First-principles data

reaction Ni(tmeda)Cl2* + Al* → Ni(tmeda)Cl* + AlCl* on Al/Ni-terminated NiAl(110), tmeda: tetramethylethylenediamine by harmonic transition-state theory on rev-vdW-DF2 (remark: this method missed its lab check on barriers) → log10 of the forward rate constant in s⁻¹ (200 °C, per site at unit coverages) 11.3, log10 of the forward rate constant in s⁻¹ (300 °C, per site at unit coverages) 11.5, log10 of the forward rate constant in s⁻¹ (400 °C, per site at unit coverages) 11.7, log10 of the backward rate constant in s⁻¹ (300 °C, per site at unit coverages) -6.0
TS of the ligand exchange Nb(CH3)3Cl2(g) + AlH3(g) → NbH(CH3)2Cl2(g) + AlH2(CH3)(g), on the singlet surface by ωB97X-D3(BJ) → Nb-C distance (breaking bond) 2.22 Å, Nb-C Mayer bond order (breaking bond) 0.87, Al-H distance (breaking bond) 1.82 Å, Al-H Mayer bond order (breaking bond) 0.24, Nb-H distance (forming bond) 1.74 Å, Nb-H Mayer bond order (forming bond) 0.69